DFT results

ordered Sn0.25Ge0.75O2 (Immm), Sn vacancy (V(Sn)) diffusion, ion charge: 4, path: the easiest by r²SCAN on a learned potential's paths → Em (hops between the migrating species' own sites only) 5.60 eV
AgCu2PS4 (Pmn21), Ag migration by the vacancy mechanism, charge: 1, path: the easiest by r²SCAN on a learned potential's paths → Em (hops between the migrating species' own sites only) 1.04 eV
yttrium scandium oxide Y3ScO6 (Ia-3), Y vacancy (V(Y)) diffusion, ion charge: 3, path: the easiest by r²SCAN on a learned potential's paths → Em (hops between the migrating species' own sites only) 2.23 eV